| crystal | space group | system | functional | remark | result |
|---|---|---|---|---|---|
| MnFe4PdNi4 | P4mm, #99 | Mo_Fe center (site 1 of 4), 25% Mo substitution | OFR2 | - | DOS within ~0.4 eV of EF 0.766 states/eV per atom; near-EF spin polarization -31.58 %; total spin moment ms of the cell 14.17 μ_B; highest spin moment of any atom 3.537 μ_B |
| Fe9AlGa2 | Immm, #71 | - | LDA | - | DOS within ~0.4 eV of EF 1.155 states/eV per atom; near-EF spin polarization -8.58 %; highest spin moment of any atom 2.266 μ_B |
| SnGe14C | P3m1, #156 | - | MS2 | - | DOS within ~0.4 eV of EF 0.079 states/eV per atom |
| Nb2F5 | Im-3m | neutral Nb vacancy, 42-atom cell | HSEsol | doubtful: the average over energy may be far from the value at the Fermi level itself, and can even change the other way | DOS within ~0.4 eV of EF 0.199 states/eV per atom |